| formula | space group | system | method | remark | result |
|---|---|---|---|---|---|
| TaAs | I4_1md | freestanding 1.76 nm thick membrane with (001) surface orientation, made, 12 atomic layers, unlike faces with the top one Ta-terminated | r2SCAN | not checked against measurements; magnetic here, unlike the bulk, perhaps spuriously | energy per atom relative to the bulk crystal at 0 K 0.273 eV/atom; excess energy per unit nominal surface area at 0 K 2.21 J/m2 |
| crystalline LaF3 | P-3c1 | etch reaction LaF3(s) + H(Me2amd)(g) → LaF2(Me2amd)(g) + HF(g) (Me2amd = N,N'-dimethylacetamidinate) | rev-vdW-DF2//r2SCAN+rVV10 | only r2SCAN+rVV10 has a lab check's verdict | overall reaction energy, normalised to the number of atoms removed 4.34 eV |
| monoclinic HfO2 | P2_1/c | S_O–H_i complex, charge +1, at a 3-fold site of O, C1 symmetry | HSE06 at r2SCAN's lattice | - | H–O bond length at the defect 0.971 Å; H···O distance from the defect H atom to the nearest acceptor it points toward 1.872 Å |
| the MnP-type NiSi(010) / one sheet of h-BN / MnP-type NiSi(010) junction | - | listed from the bottom up, matched at 3:16:3 surface cells, strained by up to 2%, each crystal's close-packed rows turned from the last one's by 10° then 10°, taking the sheet's zigzag rows | r2SCAN + Landauer transport | this method missed its lab check on sharp joins of pure metals; an idealized interface; a layer is distorted or partly rebuilt; a lower structure may exist | specific resistance 31.6 fΩ m²; 1 − T̄ (T̄ = mean electron transmission probability) 94.9 %; areal Landauer conductance 0.03004 ×10¹⁵ S/m² |